DFT results

Within B2GP-PLYP-D3(BJ)//ωB97X-D3(BJ), gaseous PdF4 (name: palladium tetrafluoride) (remark: not checked against measurements) is found to have a vertical electron affinity of 5.55 eV, an adiabatic electron affinity of 6.03 eV and an anion vertical detachment energy of 6.04 eV.